With HSE06 hybrid DFT, we obtain for AuCaCuSi<sub>2</sub> (I-4m2, #119) a computed VBM–CBM gap of 0.00 eV.
Calculations on Al3PAs2 (P3m1) with r2SCAN meta-GGA yield a lowest optical phonon frequency at Γ (imaginary shown as negative) of 73.25 1/cm, a lattice thermal conductivity (κ<sub>xx</sub> + κ<sub>yy</sub> + κ<sub>zz</sub>)/3 at 300 K of 62.08 W/(m K), a lattice thermal conductivity κ<sub>⊥</sub> (normal to c) at 300 K of 69.31 W/(m K), a κ<sub>L</sub> along the c axis at 300 K of 47.62 W/(m K) and an average κ<sub>L</sub> at 300 K (isotopically pure) of 62.08 W/(m K).
With DFT (PBEsol), we obtain for ordered YSc<sub>0.5</sub>In<sub>0.5</sub>N<sub>2</sub> (Cmmm, #65) (at 4 GPa) a lowest optical phonon frequency at Γ (imaginary shown as negative) of 95.83 1/cm.
Calculations on trigonal AgC2N3 (P3121) (+6.75% shear strain between [0001] and [11-20]) with DFT (PBEsol) yield a strain energy per atom of 0.376 meV per atom and a shearing stress of 0.122 GPa.
With PET-OMat-S (machine-learned potential), we obtain for ordered Mg<sub>0.5</sub>Zn<sub>0.5</sub>Cu<sub>2</sub> (F-43m, #216) (remark: without LO-TO splitting) a top zone-centre optical mode of 332 1/cm.
With DFT (PBEsol), we obtain for Ta<sub>5</sub>Zr (Cmmm, #65) a lowest optical phonon frequency at Γ (imaginary shown as negative) of 80.00 1/cm, a dimensionless electron–phonon coupling λ<sub>el</sub>-ph of 1.389 and a mean free path l<sub>e</sub> of conduction electrons at 300 K of 1.711 nm.
With DFT (PBEsol), we obtain for Bi<sub>2</sub>In<sub>2</sub>Sn (C2/m, #12) (remark: without LO-TO splitting) a top zone-centre optical mode of 109 1/cm.
Calculations on InPt<sub>2</sub>Zn (Pmm2, #25) with AM05 yield a density of states within about 0.2 eV of the Fermi energy of 0.267 states/eV per atom and an average Fermi velocity of 10.56 10⁵ m/s.
Calculations on Al<sub>2</sub>As<sub>6</sub>GaIn<sub>3</sub> (P3m1, #156) with DFT (PBEsol) (remark: without LO-TO splitting) yield a top zone-centre optical mode of 358 1/cm.
With r2SCAN meta-GGA, we obtain for ordered CsGaSe<sub>0.5</sub>Te<sub>1.5</sub> (C2, #5) a directional harmonic mean hole mass ⟨1/m<sub>h</sub>*⟩⁻¹ of 0.733 m₀.
With r2SCAN meta-GGA, we obtain for Ge<sub>4</sub>Si<sub>3</sub>Sn<sub>5</sub> (P3m1, #156) a lowest optical phonon frequency at Γ (imaginary shown as negative) of 29.78 1/cm.
Calculations on Ba<sub>2</sub>Ga<sub>3</sub>Si (P6/mmm, #191) (-1% biaxial strain in the (11-20) plane) with r2SCAN meta-GGA yield a unit-cell parameter a of 8.609 Å, a c lattice constant of 5.079 Å, a crystal density of 5.179 g cm⁻³, a mean nearest-neighbour distance of 2.826 Å, a minimum distance from Ba to its nearest neighbors of 3.537 Å and a longest Ba bond length in the first coordination shell of 3.584 Å.